According to r²SCAN, IrRhSb (Pnma, No. 62) has a B0 of 189 GPa. According to r²SCAN, PaCrO₅ (P2₁/c, No. 14) has a computed lowest direct bandgap of 1.77 eV. According to r2SCAN+rVV10, Mg12CdZn2TcTe16 (I-42m) has a ΔHf of -0.81 eV/atom. At the G0W0 from r2SCAN (with r2SCAN's spin-orbit coupling added) level, Ta₂Ba₄S₉ (P2/c, No. 13) shows a computed min. direct gap (G0W0, incl. SOC) of 2.73 eV and a computed difference between the direct and fundamental band gaps (G0W0+SOC) of 0.17 eV.